According to r2SCAN+rVV10//rev-vdW-DF2, the reaction Ir(CH₂CHCH)(CO)₃* → Ir(CO)₃* + CH₂CHCH* on Si-terminated IrSi(011) (axes b < a < c) (remark: the same calculation in rev-vdW-DF2 missed its lab check; a lower path, on which other bonds change too, may exist) has an activation barrier from the adsorbed reactant of 0.57 eV.